Computed values

Within LDA on r2SCAN+rVV10 geometries, a free-standing (100) slab of antipolar orthorhombic (Pbca) ZrO₂ with 6 cation layers (indexed on a 10.1 × 5.3 × 5.1 Å cell, with 2 NH3 taken up on each face per 27 Å² cell) (remark: not checked against measurements) is found to have an E_surf (mean of both faces, relative to the crystal and free NH3 at 0 K) of 0.05 J m⁻², a relative energy (references: bulk monoclinic P21/c and free NH₃, 0 K) of 39.5 meV per cation, an energy of the parent bulk crystal relative to the bulk monoclinic (P21/c) phase of 26.4 meV per cation and a ΔE_ads per NH₃ vs. the bare slab (exothermic if negative) of -1.589 eV. Within r2SCAN+rVV10, a freestanding Hf₀.₅Zr₀.₅O₂ membrane with (010) faces and 7 cation layers, derived from the monoclinic P21/c polymorph (Hf and Zr in alternate planes, bare) (remark: not checked against measurements) is found to have an E_surf (mean of both faces) of 1.72 J m⁻², a relative energy ΔE referenced to monoclinic P21/c bulk of 406.5 meV per cation and a size of the vacuum-level shift from one face to the other of 0.02 eV. Within r2SCAN on r2SCAN+rVV10 geometries, a freestanding HfO₂ membrane with (111) faces and 5 cation layers, derived from the monoclinic P21/c polymorph (with 4 × (O replaced by NH) on each face per 49 Å² cell) (remark: not checked against measurements) is found to have an E_surf (mean of both faces, relative to the crystal and free NH3 and H2O at 0 K) of 2.94 J m⁻², an energy with respect to the bulk monoclinic (P21/c) phase and isolated NH₃ and H₂O molecules at 0 K of 891.2 meV per cation and a ΔE per O → NH substitution vs. the bare slab (NH₃ in, H₂O out, negative if favorable) of 1.100 eV.